Computed values

| Formula | Space group | Case | Functional | Remark | Result |
|---|---|---|---|---|---|
| hydroxylated α-Al2O3 (0001) facet with bridge-bonded OH at a surface concentration of 15.3/nm² | - | C atom (in a molecule with no bond to the surface; bonded to 3 H and N; one of 4 alike) of intact adsorbed Hf(NEtMe)4, 0.73 nm⁻² coverage | PBEsol ΔSCF on r2SCAN+rVV10 geometries | not checked against measurements | C 1s CLS referenced to C bonded to 3 H and N in free Hf(NMeEt)4, average of 4 like atoms -0.82 eV |
| first intermediate in the aqueous cleavage of the Zr-O bond of Zr(OSiH3)2(OH)-OSiH3 (a cluster model of a silicate of Zr) by HF | - | 3 further explicit waters, etchant at 1 mol/L, a path on which the metal first binds the new group; at this point: with the bond whole and a new group other than water on the metal | ωB97M-V/SMD//B3LYP-D4 | - | Wiberg bond index of the Zr–O bond to the leaving group 0.61; IAO partial charge of the central Zr 1.76 e; charge of the departing O atom in the intrinsic atomic orbital basis -0.98 e; Zr–F Wiberg index for the newly created bond 0.65 |
| a-InGaO (In:Ga = 1:5) | - | O atom (bonded to 1 In and 3 Ga; 3.78 Å from the defect) at interstitial H (charge +1; as a hydroxyl; nearest metals Ga at 2.4 Å, Ga at 2.5 Å, Ga at 2.7 Å, Ga at 2.7 Å and In at 3.5 Å) | LAK on r2SCAN geometries | such values missed their lab check; a learned potential made the glass; includes a lasting rearrangement of the glass | ¹⁷O QCC (C_Q) 2.46 MHz |
| zinc-blende InP | F-43m | N on P's site next to O on P's site, charge 0, spin 1/2, about Cs symmetry, nucleus: In with 1 N at 2.25 Å and 2 P at 2.63 Å, with the most spin | hybrid DFT (HSE06) | the isotropic part lacks core polarization | A(¹¹⁵In) principal value (smallest in magnitude) 3340 MHz; A(¹¹⁵In) principal value (second largest in magnitude) 3351 MHz; ¹¹⁵In hyperfine A-tensor eigenvalue with the largest absolute value 3593 MHz |
| the reaction Ru(dmbd)(CO)* → Ru(CO)* + dmbd* on Al/Ru-terminated RuAl(110) | - | dmbd: 2,3-dimethylbutadiene | RPBE//rev-vdW-DF2 | close to its periodic image, so may depend on the cell's size | reaction barrier measured from the adsorbed reactant 1.20 eV |
| Mo(110)-(2×1) with 0.5 ML of O in threefold hollow sites | - | N atom (in C8H21N2Si; bonded to H, C and Si) of reacted SiH2(NHtBu)2 (split into C8H21N2Si (on O) and H (on Mo)), 0.55 nm⁻² coverage | RPBE ΔSCF on r2SCAN+rVV10 geometries | its lab check passed, but had no case like this; other products may be lower | N 1s binding energy (referenced to the Fermi level, calibrated to one measured line) 398.55 eV |
| ferroelectric lithium niobate | R3c, No. 161 | chromium interstitial defect | DFT (r2SCAN) | this charge state isn't settled | Bader charge of the Cr atom in charge state 0 1.32 e |
| non-crystalline In–Ga–Zn oxide with [In]:[Ga]:[Zn] = 2:3:1 | - | O atom (bonded to 2 Ga and 1 Zn; 3.06 Å from the defect) at an O vacancy with one H 3.9 Å away (charge -1; as H on metal; the missing O was bonded to 1 In, 2 Ga and 1 Zn; the metals nearest to the vacant site are Zn at 1.5 Å, Ga at 1.8 Å, Ga at 2.1 Å, Zn at 2.6 Å and In at 3.6 Å) | LAK on r2SCAN geometries | such values missed their lab check; a learned potential made the glass; metals trap two of the electrons, and in HSE06 such forms are almost never as stable as charge +1 | ¹⁷O QCC (C_Q) 4.63 MHz |
| the gas-phase ligand exchange SiH(CH3)2(N(CH3)2) + SiH4 → SiH2(CH3)(N(CH3)2) + SiH3CH3 | - | - | ωB97X-D3(BJ) | - | ΔS‡(298 K, 1 bar) relative to separated reactants on the singlet surface -171.4 J/(mol K); zero-point vibrational energy contribution to the enthalpy of activation from separated reactants along the singlet path 14.4 kJ/mol |
| a-In2O3 | - | O atom (neighbours In at 2.17 Å (which has 6 O), In at 2.18 Å (6 O), In at 2.29 Å (6 O), In at 2.37 Å (6 O)), sample 5, generated by quenching, no defect introduced, smeared by 1 eV, energy axis anchored to the peak position measured for ZnO | LAK with a full core hole on r2SCAN geometries | not checked against measurements; a learned potential made the glass | maximum cross-section σ_max of the 1st of 2 O K-edge absorption peaks 0.98 Mb; σ_peak (O K-edge, 2nd of 2 peaks) 0.90 Mb |
| non-crystalline In–Ga–Zn oxide with [In]:[Ga]:[Zn] = 1:1:2 | - | hydroxyl's O at an O vacancy holding two H (charge +2) | HSE06 on r2SCAN geometries | such values missed their lab check; a learned potential made the glass; some sites include a lasting rearrangement of the glass | mean magnitude of the ¹⁷O quadrupolar coupling constant C_Q over 8 sites 5.59 MHz; smallest absolute ¹⁷O NQCC (C_Q) of 8 oxygen sites 4.08 MHz; 8-site maximum of the magnitude of C_Q = eQV_zz/h for O-17 6.86 MHz; 1σ spread in the magnitude of C_Q(¹⁷O) across 8 sites 1.03 MHz |
| La-doped monoclinic Hf0.25Zr0.75O2 (P21/c) with La on 12.5% of cation sites and charge-compensating vacancies on 3.12% of O sites | - | fully relaxed, single Zr21Hf7La4O62 SQS | r2SCAN+rVV10 | not checked against measurements | pseudocubic lattice parameter, shortest axis 5.203 Å; intermediate pseudocubic lattice parameter 5.262 Å; largest of the three pseudocubic cell lengths 5.344 Å |
| non-crystalline In–Ga–Zn oxide with [In]:[Ga]:[Zn] = 1:4:1 | - | O atom (bonded to 1 In, 2 Ga and 1 Zn; 3.22 Å from the defect) at interstitial H (charge +1; as a hydroxyl; nearest metals Ga at 2.4 Å, In at 2.7 Å, Ga at 3.0 Å, Zn at 3.1 Å and Ga at 3.4 Å) | DFT (r2SCAN) | such values missed their lab check; a learned potential made the glass | ¹⁷O QCC (C_Q) -1.64 MHz; electric-field-gradient (EFG) asymmetry η 0.33 |
| interstitial H in amorphous In-Ga-Zn-O with an In:Ga:Zn atomic ratio of 1:3:6 | - | 154-atom model no. 7 | HSE06 + transition-state theory with r2SCAN prefactors | a learned potential made the glass; the activation energy is too high, to judge by measurements | log₁₀(D / cm² s⁻¹) at 100 °C for E_F = E_CBM, including trapping at q = -1 -15.7; log₁₀(D / cm² s⁻¹) at 200 °C for E_F = E_CBM, including trapping at q = -1 -12.6; log₁₀(D / cm² s⁻¹) at 300 °C for E_F = E_CBM, including trapping at q = -1 -10.6; log₁₀(D / cm² s⁻¹) at 400 °C for E_F = E_CBM, including trapping at q = -1 -9.3 |
| amorphous In-Zn oxide (In:Zn = 1:1) | - | O atom (bonded to 4 In; 3.93 Å from the defect) at an O vacancy with one H 4.6 Å away (charge -1; as H on metal; the missing O was bonded to 3 In and 1 Zn; the metals nearest to the vacant site are In at 1.7 Å, In at 2.3 Å, In at 2.5 Å, In at 2.5 Å and Zn at 3.5 Å) | DFT (r2SCAN) | not checked against measurements; a learned potential made the glass; it may ionize in a larger cell; metals trap two of the electrons, and in HSE06 such forms are almost never as stable as charge +1; without the cell's charged background, about 0.2 eV higher per unit of positive charge; with the core hole its sign may differ | initial-state ΔBE(O 1s) vs. the O mean in the defect-free film -0.26 eV; initial-state oxygen 1s core-electron binding energy minus that of the same atom without the defect -0.10 eV |
| AlN(0001), with three F for every four top Al atoms | - | C atom (in CH3; bonded to 3 H, and to Al of the surface) of reacted GaMe3 (split into C2H6Ga (on Al and F) and CH3 (on Al)), coverage 1.00 per nm² | r2SCAN+rVV10 | the slab has an unscreened polarization field; other products may be lower | smallest bond length d(C–H) 1.09 Å; largest bond length d(C–H) 1.10 Å; C(adsorbate)-Al(surface) bond distance 1.96 Å; height above the topmost non-hydrogen atom of the adsorbate-free surface 0.3 Å |